AuGa(010) surface (space group Pnma, No. 62), 7.5 Å film by PBEsol (remark: doubtful: it includes the strain energy of another functional's geometry) → surface energy 1.0 J/m^2
cubic GaP(110) surface, 17.3 Å film by CHGNet 0.3.0 (machine-learned potential) → surface energy 0.4 J/m^2 [experiment: surface energy = 1.9 J/m² (zinc-blende, (110) face)]
SnSi3Ge4 (space group P-43m) by PET-MAD-S 1.6 (machine-learned potential) → bulk modulus K 70 GPa
Co2AgCu(110) surface (space group P4mm, No. 99), 7.6 Å film by PBE → WF 4.5 eV
ordered Hf0.5Ti0.5N(110) surface (space group P4/mmm, No. 123), 4.4 Å film by LDA (remark: doubtful: it includes the strain energy of another functional's geometry) → surface energy 1.9 J/m^2
PbSnS2(10-10) surface (space group R-3m, No. 166), 8.3 Å film by PBEsol → average nearest-neighbor distance 2.664 Å, geometric slab thickness excluding atomic radii 6.861 Å, minimum interatomic distance 2.527 Å
CdZn2SSe2(11-20) surface (space group P3m1, No. 156), 4.0 Å film by SevenNet-l3i5 (machine-learned potential) → surface energy 0.3 J/m^2
ordered Cd0.8Hg0.2Se0.4Te0.6 (space group Imm2, No. 44), neutral selenium monovacancy (site 2 of 2), 30-atom cell by HSE06@PBE → calculated widest band gap in the vicinity of the Fermi level 1.305 eV, calculated electronic gap between occupied and empty levels 1.305 eV